{"compound": "amorphous In-Zn oxide (In:Zn = 1:5)", "system": "O vacancy (charge +1; the missing O was bonded to 1 In and 3 Zn; nearest metals Zn at 1.7 Å, Zn at 2.3 Å, Zn at 2.4 Å, In at 2.6 Å and Zn at 3.3 Å)", "method": "DFT (r2SCAN)", "remark": "not checked against measurements; a learned potential made the glass; this form is never the stable one in HSE06", "root-mean-square width of the entire electron spin resonance spectrum arising from indium, gallium and hydrogen hyperfine interactions [mT]": 11.7, "residual In, Ga and H hyperfine-induced ESR width without the dominant nucleus (SD of the full spectrum about its centre) [mT]": 6.0, "spin PR (fraction of the ~150-atom supercell)": 0.061}
{"compound": "the reaction Rh(acac)3* → Rh(CH3C(O)CHC(CH2)O)(acac)2* + H* on Rh(211)", "system": "acac: acetylacetonate", "method": "optB88-vdW//rev-vdW-DF2", "remark": "the same calculation in rev-vdW-DF2 missed its lab check", "intrinsic activation energy of the surface step, from the adsorbed reactant [eV]": 0.62, "E_TS relative to the gas-phase reactant [eV]": -2.36}
{"compound": "the gas-phase dissociation n-C3F7OCH3 → CH3OCFCF2CF3 + F", "system": "parent molecule: heptafluoropropyl methyl ether", "method": "ωB97M-V//ωB97X-D3(BJ)", "remark": "not checked against measurements", "energy required to break the bond at T = 0 K [eV]": 5.18}
{"compound": "hexagonal GaN", "system": "F–O defect pair (F_i–O_N), charge +1, spin 1/2, about C1 symmetry, nucleus: Ga with 4 N at 1.94 to 1.95 Å, 1.95 Å from the atom with the most spin", "method": "hybrid DFT (HSE06)", "remark": "this charge is never the stable one", "⁶⁹Ga nuclear quadrupole coupling eQV_zz/h [MHz]": 16.1, "EFG asymmetry (V_xx − V_yy)/V_zz": 0.83, "spin density integrated over the atom's Voronoi cell [electrons]": -0.007, "s-orbital spin population in the atom's PAW sphere [electrons]": -0.004, "l = 1 component of the spin population in the atom's PAW sphere [electrons]": -0.010, "d-projected spin magnetization within the atom's PAW sphere [electrons]": 0.004}